Calculated properties

LiCaSb(0 0 1) (Pnma, no. 62), d_slab = 16.4 Å | WC | electron affinity: 1.37 eV